First-principles data

When triclinic NaBaAgSnTeS3 (No. 1) is calculated with PBEsol, the transverse speed of sound in a polycrystal is 1.612 km/s and the elastic Debye temperature is 179.5 K.
We ran PBEsol on tetragonal Y3LuCo4C4 (No. 121) and found that its energy of mixing from YCoC and LuCoC in the P42/mmc structure is 1.267 meV/atom, its Poisson's ratio (Hill average) is 0.315, its longitudinal speed of sound in a polycrystal is 5.842 km/s, its transverse speed of sound in a polycrystal is 3.035 km/s and its elastic Debye temperature is 415.7 K.
When BeCu2GeSe4 (I-42m) is calculated with PBEsol, the bulk modulus is 73 GPa.
We ran PET-OMAD-S (machine-learned potential) on tetragonal BaAu2Ga2 (No. 139) and found that its volume is 22.4 Å³ per atom.
We ran r2SCAN on monoclinic ordered Sn0.375Ge0.625 (No. 8) (+2% biaxial strain in the (001) plane) and found that its density of states within about 0.2 eV of the Fermi level is 0.047 states/eV per atom, its energy relative to the unstrained cell is 7.579 meV/atom and its mean in-plane stress, positive in tension is 2.147 GPa.
When BaRh2Sb2 (I4/mmm) is calculated with PBEsol+DMFT, the largest lasting moment of a d shell in the paramagnet is 0.117 μB, the largest instantaneous moment of a d shell is 1.176 μB and the mass enhancement of the quasiparticles is 1.103.
When orthorhombic Fr4AgBr3 (No. 65) is calculated with r2SCAN (remark: doubtful), the hole mass (harmonic mean over directions) is 1.668 m_e.
When tetragonal YZrZn2 (No. 123) is calculated with BLYP, the density of states within about 0.4 eV of the Fermi level is 0.860 states/eV per atom.
We ran r2SCAN on BaCoNiSb2 (I-4m2) (remark: without LO-TO splitting) and found that its highest zone-center phonon frequency is 205 cm⁻¹.
When cubic Y3GaN (No. 221) (+1.6% uniaxial strain along [001], other dimensions held) is calculated with LDA, the density of states within about 0.2 eV of the Fermi level is 0.348 states/eV per atom, the energy relative to the unstrained cell is 3.305 meV/atom and the uniaxial stress, positive in tension is 3.345 GPa.
When rhombohedral CaTlSeCl (No. 160) is calculated with LDA (VWN), the hole mass (harmonic mean over directions) is 0.646 m_e.
We ran r2SCAN on monoclinic ScZrN2 (No. 12) and found that its lattice constant a is 4.544 Å, its lattice constant b is 4.550 Å, its lattice constant c is 4.527 Å, its density is 5.828 g/cm³, its mean distance to the nearest neighbour is 2.263 Å and its mean distance from Sc to its 6 nearest neighbours is 2.270 Å.